DFT results

Q: What does DD-PBE0 on HSE06 geometries give for a complex of a substitutional Au impurity and a substitutional B impurity in diamond cubic Si [No. 227] (charge 0, spin 1, about C1 symmetry, nucleus: Si with 3 Si at 2.34 to 2.37 Å and 1 Au at 2.49 Å, 4.07 Å from the atom with the most spin) (remark: the ground state is unsure)?
A: The integrated spin magnetization in the atom's Voronoi volume is 0.228 electrons.